AlAs (P42/mnm, tetragonal) was studied in r2SCAN, where its density equals 3.533 g cm⁻³, its ⟨dNN⟩ equals 2.441 Å, its a equals 6.893 Å, its c lattice constant equals 4.032 Å and its average As-site bond length (4 nearest neighbors) equals 2.458 Å. Measurements on AlAs (zincblende, F-43m) find a density of 3.76 g/cm³ (calculated from lattice parameter).
Pb4Cd2Se5Te (P-3m1) (+1.5% biaxial strain in the (0001) plane) was studied in DSH, where its calculated direct band gap equals 0.730 eV.